Si(110)/SiO₂ interface (model A) with Si hopping via O-Si⁴⁺-O around site 8 (θ(Si-O-Si) = 129°, 153°) by HSE06 => energy of formation relative to the atom in the silicon crystal 3.75 eV, final-state energy relative to the initial state of the hop 0.04 eV, migration barrier height ΔE_m 0.69 eV
Ge hopping along Si⁰-Si³⁺-O at a Si(110)/SiO2 interface, model D (entry 14: Si-Si 2.34 Å, Si-O-Si 127°) at -0.1% strain by HSE06 (CP2K, on a learned potential's structure, mesh: 2) => energy of formation relative to the atom in the silicon crystal 3.78 eV